Computed values

compound & method & remark & minimum Ag-Ag distance [Å] \\
\hline
the Σ9 (114)[1-10] symmetric tilt grain boundary in fcc Ag & r2SCAN & a lower structure may exist; may depend on the cell's size & 2.76 \\